Computed values

Crystal; Case; Method; Shortest bond length from Hf to F [Å]; Longest bond length from Hf to F [Å]; Shortest bond length from Hf to hydroxide [Å]; Longest bond length from Hf to hydroxide [Å]; Bond length from Hf to water [Å]
aqueous-phase [HfF₃(OH)₂(H₂O)]−; octahedral, singlet; B3LYP-D4/C-PCM with no outer waters; 2.023; 2.038; 2.021; 2.053; 2.365